DFT results

[harmonic transition-state theory on RPBE//rev-vdW-DF2] fragmentation of surface-bound SiH3N(C(CH3)(NCH(CH3)2))(CH(CH3)2) into the adsorbates N,N'-diisopropylacetamidinate and SiH3 on the cobalt/silicon-terminated (110) face of CoSi2, iPr-amd: N,N'-diisopropylacetamidinate (remark: the path may rise further; it probably has a faster way to split; only an estimate, as no saddle converged): log10 of the reverse rate constant in s⁻¹ at 300 °C, per site at unit coverages = -5.8, log₁₀ of the surface reaction probability per collision from the gas phase at 300 °C = -21.7
[harmonic transition-state theory on RPBE//rev-vdW-DF2] the reaction SiI3OCH3* → SiI2OCH3* + I* on Si-terminated ZrSi2(021) (axes c < a < b): log10 of the reverse rate constant in s⁻¹ at 300 °C, per site at unit coverages = -2.1, log₁₀ of the surface reaction probability per collision from the gas phase at 300 °C = -9.8
[harmonic transition-state theory on rev-vdW-DF2] SiBr3N(CH3)2* dissociation to SiBr2N(CH3)2* and Br* on C54-phase TiSi2(131) with mixed Si/Ti termination (indexed with a < b < c) (remark: this method missed its lab check on barriers; a bond is so stretched that an adsorbate may be little more than its pieces; no saddle was found on the path): log10 of the reverse rate constant in s⁻¹ at 300 °C, per site at unit coverages = -10.1
[harmonic transition-state theory on r²SCAN+rVV10//rev-vdW-DF2] reaction Ru(PhEt)* + O* → Ru(cyclo[C(CHCH3)CHCHCHCHCH])* + OH* on Ru(0001), PhEt: ethylbenzene (remark: the same calculation in rev-vdW-DF2 missed its lab check on barriers; an adsorbate's ring lies on the surface, and has nearly left its metal; the barrier may be too low, as DFT didn't follow the whole path): log10 of the reverse rate constant in s⁻¹ at 300 °C, per site at unit coverages = 0.6
[harmonic transition-state theory on rev-vdW-DF2] the reaction Rh(CH3)(PF3)2* → Rh(PF3)2* + CH3* on Rh(100) (remark: this method missed its lab check on barriers; a ligand is bound by another atom than usual; the barrier may be far too high, as the path may not begin at the reactant's lowest pose): log10 of the reverse rate constant in s⁻¹ at 300 °C, per site at unit coverages = 9.3
[harmonic transition-state theory on rev-vdW-DF2] reaction Ir(C2H4)2(acac)* + H* → Ir(C2H4)2* + Hacac* on Ir(100), Hacac: acetylacetone (enol), acac: acetylacetonate (remark: this method missed its lab check on barriers; a bond is so stretched that an adsorbate may be little more than its pieces; the saddle is only one stage's, and another may be higher; DFT didn't follow the whole path; an earlier saddle may be higher): log10 of the reverse rate constant in s⁻¹ at 300 °C, per site at unit coverages = -3.7
[harmonic transition-state theory on RPBE//rev-vdW-DF2] SiH3Cl* ⟶ SiH3* + Cl* on a 8.9 nm⁻² Cl-precovered, Si-terminated Mo3Si(110) surface, slab cell with a surface area of 1.35 nm² (remark: the layer rearranges into a higher form than its reference, and a lower one may exist; the saddle has no imaginary mode on a rigid slab; DFT didn't follow the whole path): log10 of the reverse rate constant in s⁻¹ at 300 °C, per site at unit coverages = 3.5
[harmonic transition-state theory on RPBE//rev-vdW-DF2] the reaction CH3CH2I* → CH2CH2I* + H* on Mo(110) precovered with 10.7 CO per nm², 1.12 nm² cell (remark: the barrier may be too high, as the path starts above the reactants' lowest state; further bonds break past the saddle): log10 of the reverse rate constant in s⁻¹ at 300 °C, per site at unit coverages = 13.1, log10(reaction probability per collision from the gas) at 300 °C, site blocking by the layer ignored = -32.6
[harmonic transition-state theory on rev-vdW-DF2] surface reaction Mo(NH3)I3(ads) → MoI3(ads) + NH3(ads) on Mo/N-terminated β-Mo2N(001) (remark: this method missed its lab check on barriers; the program warned about an electronic state; no saddle, as the path falls straight to the products; further bonds break past the saddle): log10 of the reverse rate constant in s⁻¹ at 300 °C, per site at unit coverages = 7.5
[harmonic transition-state theory on optB88-vdW//rev-vdW-DF2] SiH2Cl2* → SiH2Cl* + Cl* on Si-terminated tetragonal WSi2(112) with 14.5 preadsorbed Si atoms/nm², slab cell with a surface area of 1.24 nm² (remark: the same calculation in rev-vdW-DF2 missed its lab check on clean surfaces' barriers; the surface itself rearranges; the layer rearranges into a lower form than its reference; the search may have missed a lower arrangement of the layer): log10 of the reverse rate constant in s⁻¹ at 300 °C, per site at unit coverages = -7.1, log₁₀ of the surface reaction probability per collision from the gas phase at 300 °C = -3.0
[harmonic transition-state theory on rev-vdW-DF2] adsorbed Si2H6 + adsorbed Cl → adsorbed SiH3SiH2 + adsorbed HCl on Si-terminated Mo5Si3(110) (remark: this method missed its lab check on barriers; only an estimate, as no saddle converged; a reactant or product has no intact minimum): log10 of the reverse rate constant in s⁻¹ at 300 °C, per site at unit coverages = 8.8
[harmonic transition-state theory on r²SCAN+rVV10//rev-vdW-DF2] elementary step SiH3Cl* → SiH3* + Cl* on the F-precovered (5.1 per nm²) Si-terminated IrSi(011) surface, axes b < a < c, slab cell with a surface area of 1.57 nm² (remark: the same calculation in rev-vdW-DF2 missed its lab check on clean surfaces' barriers): log10 of the reverse rate constant in s⁻¹ at 300 °C, per site at unit coverages = -9.9, log10(reaction probability per collision from the gas) at 300 °C, site blocking by the layer ignored = -12.8
[harmonic transition-state theory on optB88-vdW//rev-vdW-DF2] dissociation of adsorbed CH2C(CH2)NC(CH2)N into adsorbed CH2C(CH2)N and CH2CN on Ni/Si-terminated NiSi(010) (lattice parameters b < a < c) (remark: the same calculation in rev-vdW-DF2 missed its lab check on barriers; the barrier may be too low, as DFT didn't follow the whole path): log10 of the reverse rate constant in s⁻¹ at 300 °C, per site at unit coverages = 4.7
[harmonic transition-state theory on r²SCAN+rVV10//rev-vdW-DF2] the reaction AlH(CH3)2* → Al(CH3)2* + H* on Al-terminated Al3Ti(110) precovered with 3.6 N(CH3)2 per nm², 1.4 nm² cell (remark: the same calculation in rev-vdW-DF2 missed its lab check on clean surfaces' barriers; the layer rearranges into a higher form than its reference, and a lower one may exist; an adsorbed state may be short-lived; only an estimate, as no saddle converged): log10 of the reverse rate constant in s⁻¹ at 300 °C, per site at unit coverages = 11.3
[harmonic transition-state theory on rev-vdW-DF2] reaction MoH2(cyclo[CCHCHCHCH])(Cp)* → MoH2(Cp)* + cyclo[CCHCHCHCH]* on Mo/Si-terminated tetragonal MoSi2(110) (remark: this method missed its lab check on barriers): log10 of the reverse rate constant in s⁻¹ at 300 °C, per site at unit coverages = 3.4
[harmonic transition-state theory on rev-vdW-DF2] the reaction Ni(tmeda)Cl* + Al(CH3)2Cl2* → Ni(tmeda)(CH3)Cl* + Al(CH3)Cl2* on Al-terminated Ni2Al3(10-11), tmeda: tetramethylethylenediamine (remark: this method missed its lab check on barriers; a bond is so stretched that an adsorbate may be little more than its pieces; the barrier may be far too high, as the path may not begin at the reactant's lowest pose; further bonds break past the saddle): log10 of the reverse rate constant in s⁻¹ at 300 °C, per site at unit coverages = -1.1